crystal & symmetry & system & method & remark & net spin within the atom's Voronoi cell [electrons] \\
\hline
wurtzite GaN & P63mc & F on N's site next to Fe on Ga's site, charge +1, spin 2, about Cs symmetry, nucleus: Fe with 3 N at 1.94 to 1.95 Å, part of the defect and with the most spin & PBEsol on HSE06 geometries & - & 3.457 \\
o-HfO$_2$ & Pca2$_1$, No. 29 & yttrium atom occupying a hafnium lattice site, charge 0, spin 1/2, about C1 symmetry, nucleus: Hf with 7 O at 2.03 to 2.25 Å, 2.25 Å from the atom with the most spin & PBEsol on HSE06 geometries & a lower, rearranged state exists; the defect's images may have set the spin's place; the electron may be partly the host's own & -0.004 \\